Calculated properties

- reaction Ru(PhEt)(chd)* → Ru(PhEt)* + chd* on Ru(0001) precovered with 5.0 O per nm², 1.59 nm² cell, PhEt: ethylbenzene, chd: 1,3-cyclohexadiene: rev-vdW-DF2 (remark: DFT didn't follow the whole path) dTS(Ru-C), breaking bond 3.48 Å, ν_imag of the transition state (magnitude, slab frozen) 194 1/cm, net adsorbate charge at the transition state from Bader analysis -0.03 e, ZPE(TS) − ZPE(reactant state) -0.14 eV